DFT results

Compound & Case & Functional & Remark & Result \\
\hline
Si(110), with one F on each top Si atom & etch step (*Si)SiF3 → *SiF + SiF2(g) (SiF2 leaving; once the site has reacted with 2 F2), 1.25 nm² cell & RPBE//r²SCAN+rVV10 & r2SCAN+rVV10 missed its lab check on desorption; may include the relief of strain in an etched pit & reaction energy (to the separated products) -0.47 eV; desorption energy of the gaseous product -0.73 eV \\
gaseous Mo(CF3)F5⁻ & doublet, anion of: pentafluoro(trifluoromethyl)molybdenum & ωB97X-D3(BJ) & - & Hirshfeld charge on the Mo atom 0.84 e; Hirshfeld charge on the trifluoromethyl ligand -0.40 e; least positive Hirshfeld charge on one lone F on the central Mo -0.33 e; most positive Hirshfeld charge on one lone F on the central Mo -0.24 e; Hirshfeld spin population on the Mo atom 0.81; Hirshfeld spin population on the trifluoromethyl ligand 0.01 \\